DFT results

Q: What does HSE give for a Ga vacancy near the a-Al2O3/a-InGa3Zn2O8 heterojunction (at a depth of 2.2 Å in amorphous InGa3Zn2O8 from interface 1) (remark: one site in one model; shallow levels aren't counted; the defect moves or rebonds away from this site; includes a wider rearrangement of the stack)?
A: The energetically favored charge state with the Fermi level at the top of the valence band of amorphous InGa3Zn2O8 is 2 e and the most stable charge state when EF lies at the CBM of a-InGa3Zn2O8 is -3 e.

Task: estimate the HISS result for O-deficient site (V_O) with added N close to the a-HfO2/a-InGa3Zn2O8 interface (at a depth of 0.7 Å in amorphous InGa3Zn2O8 from interface 1) (remark: one site in one model; shallow levels aren't counted; includes a wider rearrangement of the stack).
Answer: energetically favored charge state with the Fermi level at the top of the valence band of amorphous InGa3Zn2O8 4 e and most stable charge state when EF lies at the CBM of a-InGa3Zn2O8 -1 e